- m-HfO₂, Os incorporated on the Hf sublattice, charge +3, spin 1/2, about C1 symmetry, nucleus: O with 1 Os at 1.83 Å and 2 Hf at 2.27 to 2.28 Å, 1.83 Å from the atom with the most spin: HSE06 ¹⁷O principal hyperfine coupling constant (smallest in magnitude) 4.94 MHz, principal component of A(¹⁷O) with the second-largest magnitude 23.4 MHz, ¹⁷O A-tensor eigenvalue of largest magnitude -25.8 MHz, A_iso^core(¹⁷O) 1.24 MHz